compound  space group  method  V/N [Å^3/atom]
Nb2W2Ge3Si5  #99  DFT (PBEsol)  14.4